vdW-DF2 predicts that AlH3(NMe3) adsorbed on Ru(0001), with a quarter layer of O in hcp hollows (2×2) (coverage 0.99 per nm², intact) (remark: not checked against measurements; at best metastable, as a reacted form is lower in r2SCAN+rVV10) has an adsorption energy E_ads (negative = exothermic) of -1.49 eV.
r²SCAN+rVV10 predicts that the etch step (*Si)3Si• + SF6(g) → (*Si)3SiF + SF5(g) (the dangling bond taking F from SF6) on H-terminated Si(111) (one H per surface Si atom) (1.15 nm² slab model) has a change Δp in the outward component of the cell's electric dipole moment from the starting surface to the activated complex of -0.21 e Å, a Hirshfeld (stockholder) charge of the reacting silicon atom in the activated complex of 0.07 e, a Hirshfeld (stockholder) charge of the reacting sulfur atom in the activated complex of 0.61 e, a Hirshfeld (stockholder) charge of the reacting fluorine atom in the activated complex of -0.14 e and a Δμ⊥ per cell (outward positive, post-step minus pre-step surface, any gas product gone) of -0.12 e Å.
DFT (r2SCAN) predicts that a Ga atom (neighbours O at 1.84, 1.85, 1.85 and 1.90 Å; nearest metal Ga at 3.05 Å; 4.12 Å from the defect) at an O vacancy (charge +1; the missing O was bonded to 1 In, 1 Ga and 2 Zn; nearest metals Ga at 1.6 Å, Zn at 2.1 Å, In at 2.3 Å, Zn at 2.7 Å and Ga at 3.4 Å) in amorphous InGaZnO4 (cooled at 270 K/ps) (remark: a learned potential made the glass; the structure isn't a minimum in HSE06; this form is never the stable one in HSE06) has a local s spin magnetization inside the PAW sphere of 0.003 electrons, an on-site p spin magnetisation within the PAW radius of 0.006 electrons and a d-orbital spin population in the atom's PAW sphere of 0.002 electrons.
rev-vdW-DF2 gives a single bromine solute atom on a substitutional site 4.6 Å below the (100) surface of molybdenum (remark: this method missed its lab check on pure metals) an E_sub (Br from HBr(g) − ½H2(g), Mo to Mo(s)) of 3.85 eV.
PBEsol ΔSCF on r²SCAN+rVV10 geometries predicts that a C atom (in CH3; bonded to 3 H, and to Si of the surface) of reacted AlMe2Cl (split into CH3AlCl (on O) and CH3 (on Si)) on amorphous SiO2 with a surface fluorine density of 4.1 nm⁻² (adsorbed at a surface density of 0.69 × 10¹⁴ per cm²) (remark: its lab check passed, but had no case like this; one small patch, and a learned potential made the glass; the surface is metastable, as it has a lower form; other products may be lower) has a C 1s BE (vs. E_vac of the adsorbate-free surface, one-point calibration to experiment) of 290.55 eV.
r²SCAN with HSE06 band edges predicts that interstitial N in cubic SrTiO3 [Pm-3m] (in the growth that favours it most, with chemical potentials relative to the elements of -1.03 eV for N) (remark: a lower state may be missing; not checked against measurements) has an E_f(q = +3, EF = E_VBM) of 0.93 eV, an E_f(q = +2, EF = E_VBM) of 2.14 eV, an E_f(q = 0, EF = E_VBM) of 5.34 eV and an E_f(q = -1, EF = E_VBM) of 7.49 eV.
ωB97M-V//ωB97X-D3(BJ) gives the reactant complex of the gas-phase abstraction Ru(C2H5)Cp(CO)2 + H → Ru(CH3CH)Cp(CO)2 + H2 (doublet state) (remark: not checked against measurements) a H_rel (298 K, separated reactants as zero) of 0.7 kJ/mol.
DFT (LDA) gives monoclinic HfO2 (P21/c) alloyed with Ce at 6.25% of the metal sites (polar-phase (001) in-plane lattice, ε∥ = -3%, this phase in its lowest-energy epitaxial orientation, single quasirandom Hf30Ce2O64 supercell) (remark: not checked against measurements) a mean static dielectric constant at fixed strain of 17.4, a static εzz at fixed strain, z along the film normal, the long axis along z and the twofold axis normal to z of 15.1, an ε∞ (mean) of 5.19, a lowest eigenvalue of the clamped static dielectric tensor of 14.9, an intermediate principal low-frequency dielectric constant at constant strain, ionic plus electronic of 18.0 and a greatest principal value of the static relative permittivity tensor at zero strain change of 19.3.
PBE0-D3(BJ)//ωB97X-D3(BJ) gives the gas-phase electron-impact dissociative ionization e + CH2BrI → CHBrI⁺ + H + 2e a thermodynamic energy threshold E_thr at 0 K of 11.90 eV.
DFT (PBEsol) gives the anatase modification of TiO2 (Imma-symmetry film with +2% equibiaxial strain in the (100) plane) (remark: not checked against measurements) a lowest zone-center optical phonon frequency of the 24-atom cell without LO-TO splitting of 56 cm-1 and a highest optical phonon frequency at q = 0 (24-atom cell, no non-analytical correction) of 792 cm-1.
rev-vdW-DF2//r²SCAN+rVV10 predicts that the reaction SiH4(g) → SiH3* + H* (dissociative adsorption) at the two atoms of one dimer (bare Ge and bare Ge) on clean strained-Ge (001) surface (2×1, −1.5% in-plane strain) (lateral cell area of 2.48 nm²) (remark: r2SCAN+rVV10 missed its lab check on barriers) has an activation energy from the adsorbed state of 0.72 eV, an energy of the transition state above the separated reactants of 0.44 eV, an activation energy of the reverse reaction of 1.54 eV and an energetic span of the reaction path (largest rise from any state to a later one) of 0.72 eV.
B2GP-PLYP-D3(BJ)//ωB97X-D3(BJ) gives the gas-phase dissociative ionization e⁻ + In(CH2Ph)Cl2 → InCl2 + CH2Ph⁺ + 2 e⁻ (remark: not checked against measurements) a thermodynamic energy threshold E_thr at 0 K of 9.31 eV.
HSE06 on r²SCAN+rVV10 geometries gives Y-doped polar orthorhombic Hf0.5Zr0.5O2 (Pca2₁) with Y on 6.25% of cation sites and charge-compensating vacancies on 1.56% of O sites (Hf15Zr15Y2O63 SQS (one configuration), (001) film strained biaxially by 0%, collective polarization reversal, anions crossing the cation planes, Pbcm-mediated) (remark: not checked against measurements) a polarization switching barrier of 179.3 meV per formula unit.
LAK on r²SCAN geometries predicts that P-doped SiGe (F-43m, 8.7×10²⁰ cm⁻³, 3.7% of Si sites substituted) (periodically doped ordered alloy, neutral impurities, r2SCAN cell parameters from before doping, excluding SOC) (remark: not checked against measurements) has a L-valley offset from the conduction band edge in the undoped material of 0.451 eV and a conduction valley shift (EL − Ec)_doped − (EL − Ec)_undoped of -0.068 eV.
r²SCAN+rVV10//rev-vdW-DF2 gives splitting of chemisorbed CNH into adsorbed CN and a hydrogen adatom on Si-terminated Mo3Si(110) (remark: not checked against measurements) a reaction energy with each species adsorbed separately of 0.32 eV.
r²SCAN+rVV10 predicts that the initially bare (100) surface of MgO after replacing 5.7 O per nm² with 2 Cl each (A = 1.41 nm² per surface cell) (remark: a rebuilt layer, which a real surface needn't reach) has a Q_Bader (mean) of added Cl bound to 3 Mg of -0.88 e and a mean Cl-Mg bond distance for added Cl coordinated to 3 Mg of 2.547 Å.
rev-vdW-DF2//r²SCAN+rVV10 gives phenol adsorbed on hydroxylated α-Al2O3(0001), with 15.3 bridging OH per nm² (0.73 intact molecules per nm²) (remark: not checked against measurements) an adsorption energy E_ads (negative = exothermic) of -0.86 eV.
ωB97M-V//ωB97X-D3(BJ) gives the ionizing electron–SiCl(NH2)3 collision producing SiCl(NH2)2 + NH2⁺ + 2e in the gas phase (remark: not checked against measurements) a thermodynamic energy threshold E_thr at 0 K of 15.95 eV.
RPBE on r²SCAN geometries predicts that Ta-site Al in amorphous Ta50N32O18 (avg. over sites) (remark: not checked against measurements; a learned potential made the glass) has a substitution energy with bulk Al and bulk Ta as reference states of 0.22 eV.
r²SCAN+rVV10 gives the etch step (*N)2SiF2 + FNO(g) → (*N)SiF3 + *N(NO) (FNO breaking the Si-N back bond; once the site has reacted with 1 HF) on amorphous Si3N4 with 4.3 F and 4.3 NH per nm² (at the Si that starts bonded to F at 1.58, F at 1.58, N at 1.72 and N at 1.74 Å, whose 1.72 Å bond breaks, 1.16 nm² cell) (remark: one patch of a glass that a learned potential made; one site of one small amorphous model; the surface is metastable, as it has a lower form) an energy of the highest occupied state of the initial slab, referenced to vacuum of -6.28 eV and an energy of the lowest unoccupied state of the initial slab, referenced to vacuum of -2.10 eV.
r²SCAN-D4//ωB97X-D3(BJ) predicts that dissociative electron attachment to gas-phase SiClI yielding SiCl⁻ + I (remark: not checked against measurements) has a thermodynamic energy threshold E_thr at 0 K of 1.60 eV.
r²SCAN+rVV10//rev-vdW-DF2 gives Si(CH3)(OCH(CH2N(CH3)2)(CH3)) adsorbed on Ni(111) (remark: the same calculation in rev-vdW-DF2 missed its lab check) a formation energy, gas references CH4, SiH4, H2O, NH3 and H2 of 2.21 eV.
r²SCAN+rVV10 gives aniline adsorbed on a-HfO2 (F coverage: 6.7 nm⁻²) (slab cell with a surface area of 1.19 nm²) (remark: includes a rearrangement of the surface; one patch of a glass that a learned potential made; the slab has a lower form) a dipole moment change per cell upon adsorption (positive end outward = positive) of 0.32 e Å, a ΔZPE for adsorption of 0.08 eV and a harmonic adsorption entropy at 250 °C and 1 bar of -179 J/(mol K).
r²SCAN molecular dynamics predicts that the C knock-on in cubic SiC [No. 216] (PKA bonded to 4 Si, 184-atom supercell, 0 K, recoil along [0.75 0.4 1], 54° from the direction to a bonded neighbor, impact parameter 1.0 Å relative to the C atom 2.9 Å ahead) has a peak kinetic energy of the most energetic secondary recoil for a primary recoil of 29.7 eV of 2.7 eV.
r²SCAN + T-matrix and Boltzmann transport gives interstitial iron (Fe_{i}) in zinc blende Ge0.5Si0.5 [No. 216] (chemically ordered model, uncharged defect, 2 unpaired e⁻) (remark: this method missed its lab check; leaves out scattering by the defect's spin or reorientation; the real, disordered material conducts heat much less well) a defect density required to reduce the lattice thermal conductivity by 10% at 300 K of 1.2e+19 cm⁻³ and a defect density required to reduce the lattice thermal conductivity by 50% at 300 K of 1.5e+20 cm⁻³.
DFT (r2SCAN) gives Cu migration by the interstitial mechanism in NbN [P-6m2] a net Bader charge of the Cu atom in the transition state of -0.32 e, a μ(Cu) at the transition state of 0.0 μ_B, a relaxation volume ΔV_rel at the transition state of 18.1 Å^3, a shortest Cu–N separation in the transition-state geometry of 1.78 Å and a shortest Cu–Nb separation in the transition-state geometry of 2.21 Å.
r²SCAN+rVV10 predicts that the reaction Zr(NMe2)4 → Zr(NMe2)3* + NMe2* (Zr(NMe2)4 = tetrakis(dimethylamido)zirconium) at a full inhibitor layer of (dimethylamino)trimethylsilane (bound by SiMe3(NMe2) → SiC5H14N* + ½ H2; 2.0 per nm²) on bare W(110) slab (slab cell with a surface area of 1.48 nm²) (remark: other bonds change too; the inhibitors move aside, over an unknown barrier) has a r‡(Zr–N) for the reacting atoms of 2.88 Å and a r‡(N–W) for the reacting atoms of 2.42 Å.
RPBE//rev-vdW-DF2 predicts that CH2N(CH2)CHC* -> CH2N(CH)CHC* + H* on δ-Ni2Si(100) with Ni termination, in the b < a < c setting (remark: not checked against measurements) has a reaction energy with each species adsorbed separately of 0.65 eV.
ωB97M-V//ωB97X-D3(BJ) gives the gas-phase dissociative ionization e⁻ + Co(NH2)(chd) → Co(chd)⁺ + NH2 + 2 e⁻ (chd: 1,3-cyclohexadiene) (remark: not checked against measurements; a ground state's spin is unsure) a thermodynamic energy threshold E_thr at 0 K of 9.14 eV.
rev-vdW-DF2//r²SCAN+rVV10 predicts that the reaction Zn* + F* + C2H6(g) → Zn(C2H5)* + HF(g) at a top Zn atom (originally bonded to 4 F and 1 O) on fluorinated wurtzite ZnO(10-10), with 11.9 F per nm² (1.34 nm² cell) (remark: not checked against measurements; the surface is metastable, as it has a lower form) has a ligand uptake energy (negative = exothermic) of 1.46 eV.
harmonic transition-state theory on r²SCAN+rVV10//rev-vdW-DF2 gives the reaction cyclo[CCCHCHCH]* → CHCHCHCC* on Ni/Si-terminated NiSi(111) precovered with 13.0 Si per nm² (1.16 nm² cell) (remark: the same calculation in rev-vdW-DF2 missed its lab check on clean surfaces' barriers; the surface itself rearranges) a log10 k_fwd (s⁻¹) at 200 °C of -11.5, a log10 k_fwd (s⁻¹) at 300 °C of -7.2, a log10 k_fwd (s⁻¹) at 400 °C of -4.2 and a lg(k_rev/s⁻¹) at 300 °C of 2.4.
ωB97M-V//PBE0-D3(BJ) gives the gas-phase reaction [TaCl5]2 → 2 TaCl5 (remark: not checked against measurements) an enthalpy of dissociation at 298 K of 64.1 kJ/mol, a Gibbs free energy change of the reaction at 298 K and 1 bar of 9 kJ/mol, a Gibbs free energy change of the reaction at 500 K and 1 bar of -31 kJ/mol and a Gibbs free energy change of the reaction at 700 K and 1 bar of -69 kJ/mol.